Simulation summary

* CaScTiPt2 in I-4m2: r²SCAN calculated SOC-corrected band gap 0.00 eV
* Ba2SrSn2Sb4 in C2/m: HSE06 calculated SOC-corrected band gap 0.00 eV
* TlAc3O3 in C2/m: HSE06 calculated SOC-corrected band gap 0.00 eV
* SrSnTe3 in Pnma: HSE06 calculated SOC-corrected band gap 0.00 eV
* TiTaPdAu in P4mm: r²SCAN calculated SOC-corrected band gap 0.00 eV
* Nb3Pt4Ga2 in C2/m: r²SCAN calculated SOC-corrected band gap 0.00 eV
* Ba2CoIrGa6 in R-3m: r²SCAN calculated SOC-corrected band gap 0.00 eV
* Y2SnSe in I41/amd: HSE06 calculated SOC-corrected band gap 0.00 eV
* CsPuIrO6 in C2/m: r²SCAN calculated SOC-corrected band gap 0.00 eV
* PdAuAl in Cmcm: r²SCAN calculated SOC-corrected band gap 0.00 eV
* LaPdPtZn2 in Imm2: r²SCAN calculated SOC-corrected band gap 0.00 eV
* U2Mn3Si5 in P4/mnc: r²SCAN calculated SOC-corrected band gap 0.00 eV